Computed values

Calculations on a configurationally random alloy of SrAg$_{0.233}$Cu$_{0.767}$SF in P4/nmm, tetragonal with r2SCAN yield a mixing enthalpy of 11.1 meV atom⁻¹, a regular-solution interaction parameter of 0.248 eV per shared site, a ρ$_{calc}$ of 5.06 g cm⁻³ and an excess volume relative to Vegard's law of 1.1 %.

Calculations on a configurationally random alloy of Co$_{0.75}$Mg$_{0.25}$CrO$_4$ in Cmcm, orthorhombic with r²SCAN+U yield an average sphere-integrated spin moment magnitude per Co atom of 2.58 Bohr magnetons.

Calculations on the (100) surface plane of Ga$_4$AsP$_3$ in P-43m, cubic (outermost layer a half-occupied layer of Ga, subsurface 2 P, from the bulk band edges) with r2SCAN yield a VBM depth below vacuum of 5.02 eV.

Calculations on the (10-10) surface plane of SnGe in P6$_3$mc, hexagonal (outermost layer SnGe, subsurface SnGe) with r2SCAN yield a surface energy of 0.70 J m-2.

Calculations on a configurationally random alloy of CuAl$_{0.733}$Rh$_{0.267}$O$_2$ in R-3m, rhombohedral with r2SCAN yield a mixing enthalpy of 2.3 meV atom⁻¹, a regular-solution interaction parameter of 0.046 eV per shared site, a ρ$_{calc}$ of 5.72 g cm⁻³ and an excess volume relative to Vegard's law of -0.1 %.

With r2SCAN, we obtain for the (02-21) surface plane of CuGeO$_3$ in R-3, rhombohedral (outermost layer Cu, subsurface O (out of CuO$_2$), O (out of GeO$_2$), O (out of GeO), Ge (out of GeO), GeO (out of GeO$_2$), O, CuO (out of CuO$_2$), Cu, O, O and GeO, from the bulk band edges) a VBM depth below vacuum of 6.17 eV.

With r2SCAN, we obtain for the (100) surface plane of TaSiAs in P4/nmm, tetragonal (outermost layer TaSiAs, subsurface TaSiAs) a surface energy of 2.02 J m-2.

Calculations on the (001) surface plane of CdIn$_2$GeAs$_4$ in I-42m, tetragonal (outermost layer a half-occupied layer of In, subsurface 2 As) with r²SCAN+rVV10 yield a surface energy of 0.87 J m-2.

Calculations on Si on Hf's site next to a vacancy of Hf in monoclinic HfO2 in P21/c with HSE06 (remark: Si_Hf–v_Hf can rearrange into a lower defect) yield a total spin moment for q = -3 of 1 Bohr magnetons.

With r²SCAN+rVV10 with HSE06 band edges, we obtain for a Ba monovacancy in BaY$_2$Te$_4$ in Pnma, orthorhombic (remark: further charges may be stable) an unpaired electron count at charge -1 of 1 and an unpaired electron count at charge -2 of 0.00.

Calculations on a neutral N monovacancy in Ti$_8$ON$_7$ in Fm-3m, cubic (24d (0, 0.25, 0.25), N-rich chemical potentials) with r2SCAN yield a ΔE$_f$ of 3.20 eV.

Calculations on interstitial B in BaBPO5 in P3221 with HSE06 yield a (0/1-) thermodynamic transition level below the conduction band edge of 2.71 eV, a (1-/2-) thermodynamic transition level below the conduction band edge of 2.61 eV and a (2-/3-) thermodynamic transition level below the conduction band edge of 1.13 eV.

With r²SCAN with HSE06 band edges, we obtain for a Mg dopant on an In site in stannite CuZn$_2$InSe$_4$ (remark: further charges may be stable) an unpaired electron count at charge 0 of 1 and an unpaired electron count at charge -1 of 0.00.

With HSE06, we obtain for the (101) surface of stannite Cu2CdGeSe4 in I-42m (ending in half a plane of Cd over Se, from the bulk band edges) an electron affinity χ of 4.54 eV.

Calculations on the (101) surface plane of LaFe$_2$Si$_2$ in I4/mmm, tetragonal (outermost layer Si, subsurface Fe) with r2SCAN yield a surface energy of 1.62 J m-2.

With r2SCAN, we obtain for paired Al-on-Sn and Sn-on-Al antisites in Y$_3$RuAl$_3$Sn$_2$ in P-62m, hexagonal (charge: 0) a site-exchange energy for two neighboring atoms of 0.79 eV.

With r2SCAN, we obtain for the (100) surface plane of Ca$_2$MgAl$_2$Si$_3$O$_{12}$ in P-1, triclinic (outermost layer 2 O (out of Si$_2$O$_4$), subsurface Si$_2$O$_2$ (out of Si$_2$O$_4$) and O) a surface energy of 1.11 J m-2.

Calculations on a Mg dopant on an In site in CdIn$_4$As$_4$Se in R3m, rhombohedral (Wyckoff position 3a (0, 0, 0.6)) with r²SCAN+rVV10 with HSE06 band edges yield a (0/1-) thermodynamic transition level above the valence band edge of 0.04 eV and a (0/1-) thermodynamic transition level below the conduction band edge of 0.39 eV.

Calculations on the (100) surface plane of ScTiCu$_4$In$_2$ in P4/mmm, tetragonal (outermost layer ScCu$_2$In, subsurface TiCu$_2$In and, on the other side, outermost layer TiCu$_2$In, subsurface ScCu$_2$In) with r2SCAN yield a mean surface energy γ of 1.52 J m-2 and a mean direction-averaged surface stress (tensile positive) of 2.3 N/m.

With HSE06, we obtain for the (110) surface of CuCrHfS4 in Imma (ending in half a plane of Cu over S, from the bulk band edges) a VBM depth below vacuum of 5.88 eV.

With HSE06, we obtain for the F interstitial neighboring a Sn dopant on a Ge site in zinc-blende SiGe (chemically ordered alloy) (remark: Sn_Ge(0) can rearrange into a lower defect; F_i(+1) can rearrange into a lower defect; F_i can rearrange into a lower defect) a binding energy (Fermi level at the valence band maximum, positive if bound) of 0.06 eV.

Calculations on the (31-3) surface plane of CrAsS$_4$ in C2/m, monoclinic (outermost layer S (out of CrAsS$_4$), subsurface CrAsS$_3$ (out of CrAsS$_4$) and CrAsS$_4$) with r²SCAN+rVV10 yield a directionally averaged tensile surface stress of -0.3 N/m.

With r2SCAN, we obtain for the (010) surface plane of Sr$_2$Sb$_2$O$_2$S$_3$ in C2/m, monoclinic (outermost layer Sr$_2$Sb$_2$O$_2$S$_3$, subsurface Sr$_2$Sb$_2$O$_2$S$_3$, from the bulk band edges) a VBM depth below vacuum of 3.98 eV.

With r2SCAN, we obtain for the (0001) surface of ZnRhF6 in R-3 (ending in 3 F over Rh and, on the other side, ending in Zn over 3 F) a mean surface energy γ of 0.62 J m-2 and a mean direction-averaged surface stress (tensile positive) of -1.5 N/m.

With HSE06, we obtain for a configurationally random alloy of Y$_{0.25}$In$_{0.75}$TaO$_4$ in P2/c, monoclinic a theoretical electronic band gap of 5.36 eV.

With r²SCAN with HSE06 band edges, we obtain for a Tm dopant on a La site in La$_2$O$_2$Se in P-3m1, trigonal a full width at half maximum of the emission band at 300 K for hole capture at charge -1 of 0.50 eV.

With r2SCAN, we obtain for the (10-11) surface plane of NiTa$_3$S$_6$ in P6$_3$22, hexagonal (outermost layer S, subsurface S, Ta, S, S, Ta, S, S, Ta, S and Ni) an E$_{vac}$ − E$_F$ of 5.21 eV.

Calculations on a N dopant on a S site in Ag$_2$BeGeS$_4$ in I-4, tetragonal with HSE06 yield a (0/1-) thermodynamic transition level above the valence band edge of 0.52 eV and a (0/1-) thermodynamic transition level below the conduction band edge of 2.14 eV.

With r²SCAN+rVV10, we obtain for the (021) surface plane of SnS in Cmcm, orthorhombic (outermost layer Sn, subsurface S) a surface energy of 0.25 J m-2.

Calculations on the (21-34) surface plane of Sc$_3$GaO$_6$ in R-3, rhombohedral (outermost layer Sc$_2$O$_3$, subsurface Sc$_2$Ga$_2$O$_6$, from the bulk band edges) with HSE06 yield an electron affinity χ of 0.82 eV.

With r²SCAN with HSE06 band edges, we obtain for C on O's site in parawollastonite (CaSiO3) in P21/c (site 4e at 0.27 0.12 0.39, in the growth that favours it most) a defect formation energy of the +4 charge state for E$_F$ at the valence band edge of -3.44 eV, a defect formation energy of the +3 charge state for E$_F$ at the valence band edge of -2.25 eV, a defect formation energy of the +1 charge state for E$_F$ at the valence band edge of 1.18 eV, a defect formation energy of the 0 charge state for E$_F$ at the valence band edge of 3.84 eV, a defect formation energy of the -1 charge state for E$_F$ at the valence band edge of 7.70 eV and a defect formation energy of the -2 charge state for E$_F$ at the valence band edge of 12.94 eV.

With r2SCAN, we obtain for the (001) surface plane of LaNiRuSi$_2$ in I-4m2, tetragonal (outermost layer a half-occupied layer of La, subsurface Si) an E$_{vac}$ − E$_F$ of 2.21 eV.